When Ni3Ga (space group Fm-3m) is calculated with OFR2, the mean density of states in a window of roughly ±0.2 eV centred on E_F is 0.784 states/eV per atom and the mean magnitude of the group velocity on the Fermi surface is 3.032 10⁵ m/s.

When YTi₂S₄I (space group P4/mmm, tetragonal) (-3% biaxial strain in the (001) plane, other dimensions held) is calculated with DFT-LDA, the mean density of states in a window of roughly ±0.2 eV centred on E_F is 0.625 states/eV per atom.